r2SCAN run on GaAs (space group F-43m), As on Ga's site at the Ga core of the Lomer edge dislocation, Burgers vector 1/2⟨110⟩, line along ⟨110⟩, glide plane (001), core structure: 5/7 ring, one defect per 16.0 Å of line (remark: the crystal between the cell's cores is strongly sheared) finished: nearest-neighbor distance of As at the dislocation core, charge state +2 = 2.44 angstrom, Löwdin atomic charge of As at the dislocation core (defect charge state +2) = 0.22 e, distance of the lowest-energy site from the dislocation core centre, charge state +2 = 2.1 angstrom, excess Voronoi volume, in the undecorated dislocation core, of the lowest-energy site for defect charge +2 = 1.9 %